DFT results

Formula	Symmetry	Case	Functional	Valence band maximum below the vacuum level [eV]
Al2CS	P-4m2	(001) surface	r²SCAN	6.7